Calculated properties

formula  functional  remark  high-pressure-limit log₁₀(reaction efficiency per collision) at 100 °C  high-pressure-limit log₁₀(reaction efficiency per collision) at 200 °C  high-pressure-limit log₁₀(reaction efficiency per collision) at 300 °C  high-pressure-limit log₁₀(reaction efficiency per collision) at 400 °C
the gas-phase protolysis MoH2Cp2 + CH3CH2OH → MoH(CH3CH2O)Cp2 + H2  transition-state theory with Eckart tunneling on ωB97M-V//ωB97X-D3(BJ)  this method missed its lab check on rates  -36.6  -30.1  -25.8  -22.7
vapor-phase protolysis AlH(CH3)2 + CH3CH(CH3)OH -> AlH(CH3CH(CH3)O)(CH3) + CH4  transition-state theory with Eckart tunneling on ωB97M-V//ωB97X-D3(BJ)  this method missed its lab check on rates; overstated, as the saddle lies below the reactants  -3.2  -3.9  -4.3  -4.5